First-principles data

Formula  Symmetry  Method  Remark  Result
Li2ZnSb  Fm-3m  r2SCAN  -  formation enthalpy -0.4 eV atom⁻¹
Th₂PaO₅Te  P4/nmm, No. 129  r2SCAN+rVV10  the magnetic order is undecided  maximum magnetic moment on an individual atom 0.73 μB; magnetization 0.08 T; magnitude of the spin polarization at the Fermi level 100 %; FM stabilisation energy against the most favourable competing order 0.0 meV per magnetic atom
BPSe₂S₂  P4̄, No. 81  r2SCAN+rVV10  -  magnetic moment per atom 0.0 μB per atom
Pd₅Pb₄  P3̄m1, No. 164  r2SCAN+rVV10  -  atomic volume 21 Å³ per atom
Ni₁₁Bi₃As₁₀  R3̄m, No. 166  r2SCAN  -  atomic volume 16 Å³ per atom
ordered NpSb₀.₅As₀.₅  R3̄m, No. 166  r2SCAN  -  formation enthalpy -1.2 eV atom⁻¹
LaAgOS  P4/nmm  HSE06  -  calculated direct band gap 2.41 eV
YAsO₃  P2₁/c, No. 14  r2SCAN+rVV10  -  atomic volume 14 Å³ per atom